DFT results

We ran GFN1-xTB (tight binding) on ordered Sn0.125Si0.875C (space group R3m) (-0.5% equibiaxial strain in (0001)) and found that its hole mass (harmonic mean over directions) is 1.426 m_e.

We ran PBE on SnSi3Ge4 (space group P-4m2) and found that its volume is 23.7 Å³/atom.

When ordered Zr0.5Ti0.5Si2 (space group F222) ([100]–[010] shear strain: +3%) is calculated with PBE, the calculated band gap is 0.00 eV.

When LiFeN (space group P6_3mc) ([0001] axis strained uniaxially by -0.75%) is calculated with MACE-MPA-0 (machine-learned potential) (remark: doubtful: it relaxed to a cell whose proportions differ from the given one's by over 8%), the volume is 10.3 Å³/atom.

When InAu3O2 (space group Pmma) is calculated with r2SCAN, the density of states within about 0.4 eV of the Fermi level is 0.161 states/eV per atom.

When a sheet of LuLaTe6 is calculated with PBEsol (remark: doubtful), the work function is 4.86 eV.

When SnSSe (space group P3m1) (constrained to the GeSSe lattice) is calculated with rev-vdW-DF2, the elastic constant C33 is 76.83 GPa and the elastic constant C44 is 15.06 GPa.

We ran PBEsol on a nanosheet of WSe2 and found that its electron affinity is 3.46 eV.

We ran PET-OMAD-S (machine-learned potential) on HfTiRuN3 (space group P3m1) and found that its shear modulus (Hill average) is 155.4 GPa, its Young's modulus (Hill average) is 388.4 GPa, its elastic constant C11 is 507.9 GPa, its elastic constant C12 is 164.7 GPa, its elastic constant C13 is 158.7 GPa and its elastic constant C33 is 372.8 GPa.

We ran PBEsol on TaAl (space group C2/m) and found that its shortest distance from Al to another atom is 2.815 Å.

When AlWMo2 (space group P2/m) (-1.6% biaxial strain in the (100) plane) is calculated with PET-OMat-S (machine-learned potential), the energy relative to the unstrained cell is 9.884 meV/atom and the mean in-plane stress, positive in tension is -6.478 GPa.

When NaY3S3TeSe (space group P-6) is calculated with PBE, the calculated band gap is 1.42 eV.

We ran r2SCAN+rVV10 on VGe2Sb (space group P3m1) and found that its density of states within about 0.4 eV of the Fermi level is 0.584 states/eV per atom.

When In4O4SSe (space group Pmmm) (+1% equibiaxial strain in (001)) is calculated with PBEsol, the longest distance from In to its first shell of neighbours is 2.233 Å and the strain normal to the (001) plane is -0.745 %.

We ran r2SCAN on Cs2CdHgF6 (space group Fm-3m) and found that its calculated band gap is 2.48 eV.

We ran rev-vdW-DF2 on NbZrC2 (space group P4/mmm) (constrained to the HfZrC2 lattice) and found that its density of states within about 0.2 eV of the Fermi level is 0.335 states/eV per atom.

When Ag2ClF (space group P4/mmm) is calculated with LDA (remark: without LO-TO splitting), the highest zone-center phonon frequency is 280 cm-1.

We ran MACE-MPA-0 (machine-learned potential) on Ta6NbC7 (space group R-3m) and found that its volume is 11.2 Å³/atom.

We ran PBE+D3(BJ) on W3MoS7Se (space group P3m1) ([1-100] axis strained uniaxially by -1%) (remark: doubtful) and found that its mean electron effective mass is 0.57 m_e.

When wurtzite ZnS (space group P63mc) is calculated with PBEsol, the lowest optical phonon at the zone centre (negative if imaginary) is 65.12 cm⁻¹ and the mean electronic relative permittivity is 5.990. In the lab, ZnS (cubic, F-43m) shows an electronic permittivity of 5.1 (298 K).

We ran PBEsol on CoNiSi4 (space group R-3m) (+1% equibiaxial strain in (0001)) and found that its density of states within about 0.2 eV of the Fermi level is 0.184 states/eV per atom, its energy relative to the unstrained cell is 2.908 meV/atom and its mean in-plane stress, positive in tension is 3.586 GPa.

We ran MACE-MPA-0 (machine-learned potential) on Pt3As2Se2 (space group I2_13) and found that its formation energy is -0.16 eV/atom.

When Pb2FeNbO6 (space group Pmm2) (NSP calculation) is calculated with LAK (remark: doubtful: it includes the strain energy of another functional's geometry), the energy relative to the ferromagnetic start is 1942 meV per Fe atom.

When AgBiSe2 (space group P3m1) (constrained to the AuBiSe2 lattice) is calculated with PBE+D3(BJ), the mean distance to the nearest neighbour is 2.605 Å and the mean distance from the Ag site to its 3 nearest neighbours is 2.532 Å.

We ran PBEsol on Ge2BiSbTeSe4 (space group Cm) (-3.6% equibiaxial strain in (100)) (remark: doubtful) and found that its energy relative to the unstrained cell is 27.25 meV/atom.

We ran PBE on ScTlS2 (space group P6_3/mmc) (-1.2% equibiaxial strain in (10-10)) and found that its lowest optical phonon at the zone centre (negative if imaginary) is 33.42 cm⁻¹, its mean electronic relative permittivity is 8.750 and its long-wavelength refractive index (mean over directions) is 2.958.

We ran rev-vdW-DF2 on Ge4S2SeTe (space group Pm) (+2% uniaxial strain along [100]) and found that its energy relative to the unstrained cell is 0.564 meV/atom and its uniaxial stress, positive in tension is 0.373 GPa.

When corundum-type Ga2O3 (at a pressure of 6 GPa) is calculated with PBEsol, the lattice constant a is 4.960 Å, the lattice constant c is 13.29 Å, the density is 6.593 g/cm³, the mean distance to the nearest neighbour is 1.913 Å, the shortest distance from O to its first shell of neighbours is 1.913 Å and the longest distance from O to its first shell of neighbours is 2.059 Å. In the lab, Ga2O3 (α (corundum type), R-3c) at ambient pressure shows a = 4.979, c = 13.429 Å (297 K, X-ray diffraction). In the lab, Ga2O3 (α, R-3c) at ambient pressure shows a density of 6.44 g/cm³ (X-ray density).

We ran PBEsol on Pd5InAs (space group P4/mmm) and found that its volume is 15.9 Å³/atom.

We ran PBE on Pb4SSeTe2 (space group Pmm2) (-1.6% equibiaxial strain in (001)) and found that its volume is 31.4 Å³/atom.

We ran PBE on Sn3C2Ge (space group I-4m2) (+1.5% uniaxial strain along [110]) and found that its lattice constant a is 3.862 Å, its lattice constant c is 16.38 Å, its density is 6.159 g/cm³, its mean distance to the nearest neighbour is 2.320 Å, its shortest distance from Sn to its first shell of neighbours is 2.260 Å and its longest distance from Sn to its first shell of neighbours is 2.574 Å.

When ZrMoCu6 (space group Pmm2) is calculated with MACE-MPA-0 (machine-learned potential), the formation energy is 0.07 eV/atom.